| formula | space group | case | method | total energy per atom referenced to zero strain [meV per atom] | half-trace of the in-plane stress tensor (compression negative) [GPa] |
|---|---|---|---|---|---|
| trigonal Se | P3121 | -0.75% biaxial strain in the (10-10) plane | rVV10 | 0.519 | -0.414 |